## Si4O5N2 glass, one H2O molecule, at one cell's bottleneck, in a ring of 9 Si, 2 N and 7 O atoms, centred 2.12 Å from the nearest atom of the undisturbed glass, closest contact O to Si 2.03 Å
r2SCAN+rVV10 results
remark: a learned potential made the glass; for the intact gas, which may also react with the glass; a lower path may be missing; the top is approximate, as no saddle converged
jump distance: 3.1 Å
net displacement of the most displaced host atom in the barrier-crossing event: 0.2 Å
energy barrier for that single jump from its higher-energy side at coarser settings: 0.35 eV
barrier height of that single hop above the lower of its two minima, at coarser numerical settings: 0.41 eV

## D022 Al3Ti, r2SCAN structure
PBEsol results
⟨vF⟩: 5.26 ×10⁵ m/s

## splitting of the silicon–hydrogen bond of Si(SiH3)3–H (a cluster mimicking silicon) by NH3 dissolved in water, 3 further explicit waters, etchant at 1 mol/L, direct path with no adduct
ωB97M-V/SMD//B3LYP-D4 results
remark: this method missed its lab check
effective activation Gibbs energy at 25 °C (maximum rise above the lowest preceding minimum, reactants included): 161.5 kJ/mol
lg(k/s⁻¹) per bond from Eyring theory at 25 °C and c(etchant) = 1 mol/L: -15.5
log_10 of the per-bond second-order Eyring rate constant (M⁻¹ s⁻¹) at 25 °C in the dilute limit: -15.5

## the gas-phase dissociative ionization e⁻ + SiMe2(CF3) → SiMe(CF3)⁺ + CH3 + 2 e⁻
B2GP-PLYP-D3(BJ)//ωB97X-D3(BJ) results
remark: not checked against measurements
thermodynamic threshold energy at 0 K: 11.51 eV

## trimethylsilylated α-cristobalite SiO2(101) (2.4 OSiMe3/nm², 2.4 OH/nm²), reacted O3 (turned into CH3O3 (with CH3 from the slab, on Si)), coverage 0.61 per nm²
r2SCAN on r2SCAN+rVV10 geometries results
remark: one of several forms of this termination; other products may be lower
adsorbate-induced vacuum level shift relative to the adsorbate-free surface: 0.06 eV

## a 5-atom Pt cluster on Al(111), lowest form found, unreacted with the surface
r2SCAN+rVV10 results
remark: this method missed its lab check; a larger cell may hold a lower, longer shape; rests on an intact structure that is metastable against reacting with the surface
−E_form per atom of the adsorbed cluster, relative to isolated adatoms (positive = stable): 0.14 eV
detachment energy of one atom to an isolated adatom: 0.26 eV
formation energy per atom relative to the bulk metal: -0.45 eV
cohesive energy per atom of the adsorbed cluster, including its bonding to the surface, vs. free atoms (positive = bound): 6.56 eV
reaction energy for dissociation into adsorbed fragments of 3 and 2 atoms: 0.10 eV

## Ca-substituted Pbca Hf0.5Zr0.5O2 (antipolar orthorhombic), Ca/(all cations) = 3.12%, compensating O vacancy site fraction = 1.56%, clamped to the polar phase's (001) plane at -1% biaxial strain, in its own lowest orientation, one quasi-random Zr16Hf15CaO63 cell
LDA results
remark: not checked against measurements
shortest lattice parameter of the pseudocubic cell: 4.951 Å
pseudocubic lattice parameter bpc, with apc ≤ bpc ≤ cpc: 5.065 Å
length of the longest pseudocubic cell edge: 5.147 Å

## Y-doped wurtzite AlN with Y on 33.3% of cation sites, stress-free, one quasi-random Al32Y16N48 cell, lowest unconstrained path found for polarization reversal in 48 formula units
r2SCAN+rVV10 results
remark: not checked against measurements
ΔEsw (switching barrier): 27.7 meV per formula unit

## freestanding (111)-oriented monoclinic Hf0.5Zr0.5O2 (P21/c) thin film with a thickness of 5 cation layers, Hf and Zr in alternate planes, with 4 HF taken up on each face per 49 Å² cell
r2SCAN+rVV10 results
remark: not checked against measurements; sensitive to the arrangement of H; the k-mesh can miss a band edge
electron affinity from the bulk band edge for the surface with the higher vacuum level: 3.29 eV
bulk-referenced electron affinity (lower-vacuum-level side): 3.24 eV

## a-TiO2 (4.1 OH/nm²), reaction O-H* + MoO2(acac)2 → O-MoO(OH)(acac)2* (MoO2(acac)2 = bis(acetylacetonato)dioxomolybdenum), 1.46 nm² cell, gas at 10 Pa
transition-state theory on r2SCAN+rVV10 results
remark: this method missed its lab check on sticking probabilities; a higher saddle may lie on the way; a lower path may exist; a lower, reacted state exists; one patch of a glass that a learned potential made; with estimated vibrations
lg(A/s⁻¹) for the forward reaction of the adsorbed reactant, T = 250 °C: 12.1
log10 of the first-order rate constant for reaction of the adsorbed species, in s⁻¹, at 250 °C: 1.5

## alpha-Al2O3 in R-3c, N on O's site next to a vacancy of O, charge +2, spin 1/2, about C1 symmetry, nucleus: N with 4 Al at 1.86 to 2.21 Å, part of the defect and with the most spin
HSE06 results
smallest-magnitude principal value of the ¹⁴N hyperfine tensor: -15.9 MHz
¹⁴N principal hyperfine coupling constant (middle by magnitude): -17.0 MHz
largest-magnitude principal value of the ¹⁴N hyperfine tensor: 99.3 MHz
core-polarization correction to the ¹⁴N Fermi-contact hyperfine coupling: -38.4 MHz

## tetragonal Al1 Ti1 in P4/mmm, No. 123, O trapped at a vacancy of Al, O next to 1 Al and 4 Ti, one Ti atom moved from its own site to a site of Al, including the vacancy's formation, O taken from H2O with release of H2, removed Al referred to the pure element
PBEsol on rescaled r2SCAN geometries results
remark: not checked against measurements; run without spin, though r2SCAN would give the crystal moments
heat of solution without zero-point correction: 0.40 eV
impurity solution energy after r2SCAN zero-point correction: 0.17 eV